{"compound": "Be2 Mg1 P2 (11-20)", "space_group": "P-3m1", "system": "10.9 Å film", "method": "r²SCAN", "computed Eg (direct) [eV]": 1.561}
{"compound": "Al1 Mo5 Nb6", "space_group": "C2/m", "system": "zirconium on the niobium site (Zr_Nb) (next to 2 Al, 6 Mo and 6 Nb), 1 in 12", "method": "GGA-PBEsol", "substitution energy [eV]": 0.18}
{"compound": "Cd2 Hg3 S2 Te3", "space_group": "Cm", "method": "r²SCAN", "computed bandgap [eV]": 0.00}
{"compound": "MgPb2SnSe4", "space_group": "Cmmm", "method": "GW (G0W0@r²SCAN)", "computed bandgap [eV]": 0.90}
{"compound": "Co2 Ge3 Ni2 Si5", "space_group": "Cm", "method": "PET-OMat-S (machine-learned potential)", "VRH shear modulus G [GPa]": 41.30, "VRH-averaged elastic modulus E [GPa]": 113.1, "Poisson's ratio (Voigt–Reuss–Hill average)": 0.369}
{"compound": "Br1 Cu1 O2 Sr2 (11-20)", "space_group": "R-3m", "system": "6.0 Å film", "method": "r²SCAN+SOC", "E_vac − E_VBM [eV]": 3.22}
{"compound": "Fe3Co2Ni2", "space_group": "R3m", "system": "(11-20) surface, 6.2 Å film", "method": "GGA-PBEsol", "magnetic moment [μB/atom]": 1.86}
{"compound": "La1 Rh6 Si4", "space_group": "P-6m2", "system": "arsenic on the silicon site (As_Si) (8-fold site), 1 in 12", "method": "HSE", "substitution energy [eV]": 0.46}
{"compound": "Au3 Cu1 Sn4", "space_group": "P-3m1", "system": "antimony on the tin site (Sb_Sn) (site 1 of 4), 1 in 24", "method": "GGA-PBEsol", "electronic DOS in a window of about ±0.4 eV centered on the Fermi energy [states/eV per atom]": 0.358}
{"compound": "spinel Ni2GeO4", "system": "chromium on the nickel site (Cr_Ni), 1 in 8", "method": "r²SCAN", "remark": "doubtful: the moment doesn't fit the electron count, so bands are partly filled on this k-mesh", "total spin magnetic moment of the cell [Bohr magnetons]": 16.44, "maximum site-projected spin moment [Bohr magnetons]": 2.701}
{"compound": "Nb1 S2", "system": "arsenic on the sulfur site (As_S) in a sheet, 1 in 24", "method": "DFT-LDA", "remark": "doubtful: it includes the strain energy of another functional's geometry", "substitution energy [eV]": 2.15}
{"compound": "Al4 Ga3 Sr1", "space_group": "P4/mmm", "system": "tin on the aluminum site (Sn_Al), 1 in 16", "method": "WC", "electronic DOS in a window of about ±0.4 eV centered on the Fermi energy [states/eV per atom]": 0.300}
{"compound": "Ge3 La1 Pt6 Si1", "space_group": "P-6m2", "method": "r²SCAN", "lattice constant a [angstrom]": 7.240, "unit-cell parameter c [angstrom]": 4.035}
{"compound": "Al1 Ga2 Ni4 Y1 (11-20)", "space_group": "R-3m", "system": "10.0 Å film", "method": "GGA-PBEsol", "surface energy σ [J m-2]": 1.71}
{"compound": "Ag2 Cu1 Mg1", "space_group": "I-4m2", "method": "GGA-PBEsol", "formation energy [eV per atom]": -0.09}
{"compound": "ordered BeCl1.5I0.5", "space_group": "Cm", "system": "neutral iodine-on-chlorine antisite (I_Cl) (site 2 of 3), 36-atom cell, from the pure elements", "method": "r²SCAN", "remark": "doubtful: it includes the strain energy of another functional's geometry", "defect formation enthalpy ΔHf [eV]": 1.34}
{"compound": "O2 Sn1 Zn1 (001)", "space_group": "P-1", "system": "13.3 Å film", "method": "HLE16", "computed bandgap [eV]": 2.58}
{"compound": "Cu1 Rh3 (11-20)", "space_group": "R-3m", "system": "4.0 Å film", "method": "DFT-LDA", "electronic DOS in a window of about ±0.2 eV centered on the Fermi energy [states/eV per atom]": 1.915}
{"compound": "AlB2P3", "space_group": "P3m1", "system": "Si substituting for P (site 4 of 6), 1 in 18", "method": "MS2", "computed highest occupied to lowest unoccupied eigenvalue gap [eV]": 0.000}
{"compound": "Ge2 La1 Mg1 Pd2", "system": "(10-10)-oriented film, about 8 Å thick (on the ordered crystal's own axes), with Ni for the outermost Pd", "method": "rev-vdW-DF2", "work function φ [eV]": 3.70}
{"compound": "Zr3Au2Zn4", "system": "(001) film, about 14 Å thick ({10-11} on the underlying hexagonal axes), with Cu for the outermost Zn", "method": "HSE", "electronic DOS in a window of about ±0.2 eV centered on the Fermi energy [states/eV per atom]": 0.494}
{"compound": "Co3 Nb1 (0001)", "space_group": "R-3m", "system": "14.4 Å film", "method": "GGA-PBEsol", "electronic DOS in a window of about ±0.2 eV centered on the Fermi energy [states/eV per atom]": 1.035, "electron spin polarization in an energy window around EF [%]": -25.21, "maximum site-projected spin moment [Bohr magnetons]": 1.073}
{"compound": "Hg1 Te3 Zn2", "space_group": "Pm", "system": "gallium on the zinc site (Ga_Zn) (site 4 of 4), 1 in 8", "method": "r²SCAN", "lattice constant a [angstrom]": 7.746, "lattice constant b [angstrom]": 4.445, "unit-cell parameter c [angstrom]": 10.88, "⟨dNN⟩ (dopant site, 4-fold coordination) [angstrom]": 2.751, "per-atom volume change ΔV/V0 [%]": 1.591}
{"compound": "chalcopyrite AgInTe2", "system": "arsenic on the tellurium site (As_Te), 1 in 16", "method": "r²SCAN", "⟨dNN⟩ (dopant site, 4-fold coordination) [angstrom]": 2.579, "per-atom volume change ΔV/V0 [%]": -1.705}
{"compound": "Ni1 Ru1 W2", "system": "(100)-oriented film, about 8 Å thick ({110} on the underlying tetragonal axes), with Co for the outermost Ni", "method": "vdW-DF3-opt2", "work function φ [eV]": 4.90}
{"compound": "Ni1 S2", "space_group": "P2_1/c", "system": "isolated sheet, 2 layers", "method": "HISS", "E_vac − E_VBM [eV]": 6.46}
{"compound": "Al1 O3 Sc1", "system": "(010)-oriented film, about 8 Å thick (on the ordered crystal's own axes), with Ga for the outermost Sc", "method": "HSE", "conduction band minimum below the vacuum level [eV]": 2.94}
{"compound": "Al1 Si1 Sr1 Zn2 (100)", "space_group": "I4mm", "system": "8.5 Å film", "method": "SG4", "electronic DOS in a window of about ±0.2 eV centered on the Fermi energy [states/eV per atom]": 0.433}
{"compound": "RuRh5Al6", "space_group": "Immm", "system": "Sn substituting for Al (next to 6 Rh and 2 Ru), 1 in 12", "method": "rev-vdW-DF2", "remark": "doubtful: it includes the strain energy of another functional's geometry", "substitution energy [eV]": 2.90}
{"compound": "Ag5 Se1 Te2 (110)", "space_group": "C2/c", "system": "8.7 Å film", "method": "HSE03", "computed Eg (direct) [eV]": 0.159}
{"compound": "Cu1 Mg1 P1 (10-10)", "space_group": "P6_3mc", "system": "3.4 Å film", "method": "r²SCAN", "surface energy σ [J m-2]": 1.18}
{"compound": "ZnAl", "space_group": "P4/mmm", "system": "(110) surface, 11.9 Å film", "method": "GGA-PBEsol", "electronic DOS in a window of about ±0.2 eV centered on the Fermi energy [states/eV per atom]": 0.384}